DFT results

* Pb3Y [Pm-3m, No. 221]: DFT (PBEsol) formation energy -0.37 eV per atom; vs measured: formation enthalpy -112.1 kJ/mol, or -0.2905 eV/atom (direct isoperibol calorimetry)